First-principles data

| Crystal | Space group | System | Functional | Result | experiment |
|---|---|---|---|---|---|
| Hg2GeTe4 | I-4 | - | r2SCAN+rVV10 | density 7.17 g/cm³; energy above competing phases -17 meV/atom; cohesive energy 2.35 eV/atom | - |
| defect chalcopyrite CdAl2Te4 | #82 | - | r2SCAN+rVV10 | density 4.98 g/cm³; energy above competing phases -25 meV/atom; cohesive energy 3.24 eV/atom | density 5.1 g/cm³ (defect chalcopyrite, structure assignment uncertain) |
| hexagonal Na2S | #189 | - | r2SCAN | density 2.06 g/cm³; energy above competing phases 42 meV/atom; cohesive energy 2.93 eV/atom | Na2S (Fm-3m): cohesive energy 208 kcal/mol (298 K); Na2S (cubic, Fm-3m): density 1.856 g/cm³ (287 K) |
| LiSr2(BO3)F2 | P-421m | - | r2SCAN | density 4.21 g/cm³; energy above competing phases 64 meV/atom; cohesive energy 5.66 eV/atom | - |
| hexagonal YbCdGe | #189 | - | r2SCAN | density 8.91 g/cm³; energy above competing phases -43 meV/atom; cohesive energy 2.93 eV/atom; states at Fermi level 0.15 per eV per atom | - |
| tetragonal Mg2Cu2GeSi | #99 | - | r2SCAN | density 4.79 g/cm³; energy above competing phases 44 meV/atom; cohesive energy 3.47 eV/atom; states at Fermi level 0.28 per eV per atom | - |
| Ag2Al3 | P-3m1 | - | r2SCAN | density 5.59 g/cm³; energy above competing phases 88 meV/atom; cohesive energy 3.25 eV/atom; states at Fermi level 0.26 per eV per atom | - |
| tetragonal BaMg2Cu2 | #139 | - | r2SCAN | density 4.41 g/cm³; energy above competing phases 100 meV/atom; cohesive energy 2.65 eV/atom; states at Fermi level 0.52 per eV per atom | - |
| cubic NaPaKr2Cl6 | #225 | - | r2SCAN | density 3.27 g/cm³; energy above competing phases 22 meV/atom; cohesive energy 3.23 eV/atom | - |
| alpha-ZrNI | - | - | r2SCAN+rVV10 | density 5.30 g/cm³; energy above competing phases -130 meV/atom; cohesive energy 5.74 eV/atom | density 5.31 g/cm³ (FeOCl type, X-ray density, X-ray powder diffraction) |
| orthorhombic Li3MnOF3 | #59 | - | r2SCAN+U | density 2.98 g/cm³; energy above competing phases 65 meV/atom | - |
| trigonal Li2ZrN2 | #164 | - | r2SCAN | density 4.36 g/cm³; energy above competing phases -110 meV/atom | - |
| rhombohedral CsVF6 | #148 | - | r2SCAN | density 3.64 g/cm³; energy above competing phases -150 meV/atom; cohesive energy 4.44 eV/atom | - |
| tetragonal BeWO4 | #141 | - | r2SCAN | density 7.91 g/cm³; energy above competing phases 97 meV/atom; cohesive energy 6.29 eV/atom | - |
| hexagonal YGaO3 | #194 | - | r2SCAN | density 5.55 g/cm³; energy above competing phases 56 meV/atom; cohesive energy 6.07 eV/atom | - |
| monoclinic RbKZnPb | #11 | - | r2SCAN+rVV10 | density 4.44 g/cm³; energy above competing phases 16 meV/atom; cohesive energy 1.82 eV/atom | - |
| YCu3O6 | R-3m | no spin | r2SCAN+rVV10 | density 5.39 g/cm³; cohesive energy 4.69 eV/atom | - |
| orthorhombic NbO2I | #62 | - | r2SCAN+rVV10 | density 5.42 g/cm³; energy above competing phases -20 meV/atom; cohesive energy 5.71 eV/atom | - |
| AgI-IV | - | - | r2SCAN+D4 | density 6.13 g/cm³; energy above competing phases -84 meV/atom | AgI (iodyrite, P63mc): density 5.7 g/cm³ (calculated from X-ray cell) |
| tetragonal FeRuAl2 | #139 | - | r2SCAN | density 6.83 g/cm³; cohesive energy 5.01 eV/atom; states at Fermi level 0.527 per eV per atom | - |
| cubic CaGdFeH6 | #216 | - | r2SCAN | density 5.08 g/cm³; energy above competing phases 57 meV/atom; cohesive energy 3.30 eV/atom; states at Fermi level 0.29 per eV per atom | - |
| tetragonal BaSeS2 | #113 | - | r2SCAN+rVV10 | density 4.58 g/cm³; energy above competing phases -9 meV/atom; cohesive energy 4.08 eV/atom | - |
| PbFCl-type CaBrF | #129 | - | r2SCAN | density 3.71 g/cm³; energy above competing phases -24 meV/atom; cohesive energy 4.73 eV/atom | - |
| monoclinic NaZr2N3 | #12 | - | r2SCAN | density 5.53 g/cm³; cohesive energy 6.02 eV/atom | - |
| monoclinic LaB3O6 | #15 | - | r2SCAN+rVV10 | density 4.26 g/cm³; energy above competing phases 13 meV/atom; cohesive energy 7.01 eV/atom | density 4.2 g/cm³ (single crystal, X-ray density, X-ray diffraction) |
| tetragonal Hf2TiIn4 | #127 | - | r2SCAN | density 8.94 g/cm³; energy above competing phases 137 meV/atom; cohesive energy 3.98 eV/atom; states at Fermi level 0.72 per eV per atom | - |
| InB5O8(OH)2 | C2 | - | r2SCAN | density 3.83 g/cm³; energy above competing phases -9 meV/atom; cohesive energy 5.93 eV/atom | - |
| tetragonal La3Nb2N6 | #139 | - | r2SCAN | density 6.81 g/cm³; energy above competing phases -213 meV/atom; cohesive energy 6.41 eV/atom; states at Fermi level 0.17 per eV per atom | - |
| hexagonal CaNi4Si | #187 | - | r2SCAN | density 6.19 g/cm³; energy above competing phases 55 meV/atom; cohesive energy 4.57 eV/atom; states at Fermi level 0.67 per eV per atom | - |
| trigonal BaCu2 | #164 | - | r2SCAN | density 5.44 g/cm³; cohesive energy 3.19 eV/atom; states at Fermi level 0.569 per eV per atom | - |
| trigonal Lu2CCl2 | #156 | - | r2SCAN+rVV10 | density 7.20 g/cm³; energy above competing phases 74 meV/atom; cohesive energy 5.71 eV/atom | - |
| LiZn3 | P63/mmc | - | r2SCAN | density 6.12 g/cm³; cohesive energy 1.66 eV/atom; states at Fermi level 0.223 per eV per atom | - |